Calculated properties

[PBE] Sn3Ge4Te7 in No. 12: heat of formation = -0.2 eV/atom
[PBEsol] Li2MgTa2O7 in No. 139: heat of formation = -2.6 eV/atom
[PBE] SrPd2As2 in No. 139: heat of formation = -0.8 eV/atom
[r2SCAN] AuAlSe2 in No. 164: heat of formation = -0.3 eV/atom
[r2SCAN] InLiO in No. 111 (remark: doubtful: it includes the strain energy of another functional's geometry): heat of formation = -1.0 eV/atom
[r2SCAN+rVV10] NaBiZr2O6 in R3 (remark: doubtful: it includes the strain energy of another functional's geometry): heat of formation = -2.9 eV/atom
[r2SCAN+rVV10] Pd5CaSe in P4/mmm: heat of formation = -0.4 eV/atom
[PBEsol] TaTiSi in No. 216: heat of formation = 0.7 eV/atom
[PBE+U] Ba2RuFeO6 in No. 164: heat of formation = -2.3 eV/atom
[MACE-MPA-0 (machine-learned potential)] Ga2AlBAs4 in Pm: heat of formation = -0.2 eV/atom
[WC] IrNi3Si4 in No. 9 (remark: doubtful: it includes the strain energy of another functional's geometry): heat of formation = -0.6 eV/atom
[PBE+D3(BJ)] Ta2NbMoSe8 in No. 156: heat of formation = -0.8 eV/atom